{"compound": "PbBiAsO5", "space_group": "P-1", "method": "r²SCAN+rVV10", "hole mass (harmonic mean over directions) [m_e]": 1.374}
{"compound": "BaMgAsO4F", "space_group": "C2/c", "method": "mBJ", "remark": "doubtful", "hole mass (harmonic mean over directions) [m_e]": 3.211}
{"compound": "Cu2GaAlS2Se2", "space_group": "C2", "method": "PBEsol", "hole mass (harmonic mean over directions) [m_e]": 0.374}
{"compound": "Li2Ba2AsBi", "space_group": "Ama2", "method": "vdW-DF-C09", "hole mass (harmonic mean over directions) [m_e]": 0.201}
{"compound": "Ba2Bi2O5", "space_group": "Ima2", "method": "mTASK", "hole mass (harmonic mean over directions) [m_e]": 0.327}
{"compound": "CsBe4As3", "space_group": "P4/mmm", "system": "+1.5% uniaxial strain along [001]", "method": "GLLB-SC", "hole mass (harmonic mean over directions) [m_e]": 0.311}
{"compound": "NbSeBr2", "space_group": "C2", "method": "r²SCAN+D3(BJ)", "remark": "doubtful", "hole mass (harmonic mean over directions) [m_e]": 5.355}
{"compound": "Li8ZrSnO8", "space_group": "Amm2", "method": "LDA+U", "remark": "doubtful", "hole mass (harmonic mean over directions) [m_e]": 2.748}